With DFT-PBE, we obtain for a neutral P-site vacancy in In4N2PSb [P1, triclinic] (periodic cell with 32 atoms) a density of states within about 0.4 eV of the Fermi energy of 0.154 states/eV per atom.

With RPBE, we obtain for Fe9In2GeC3 [P-3m1, trigonal] a density of states within about 0.4 eV of the Fermi energy of 0.999 states/eV per atom, a DOS spin polarization near E_F of -30.67 % and a maximum local spin moment of 1.261 μ_B.